First-principles data

O vacancy in amorphous In2O3 (in cells of 150 atoms), no. of sampled sites that can trap electrons: 15, Fermi level position: CBM by HSE06 (relaxed in HSE06) (remark: a learned potential made the glass; not checked against measurements) => fraction of sites with thermodynamically stable charge state +2 100 %
an O vacancy in amorphous In-Sn-Zn oxide (In:Sn:Zn = 3:1:2), 22 sampled sites that can trap electrons, Fermi level at the conduction band minimum by HISS (remark: a learned potential made the glass; not checked against measurements) => fraction of sites with thermodynamically stable charge state +2 73 %, fraction of sites with thermodynamically stable charge state 0 27 %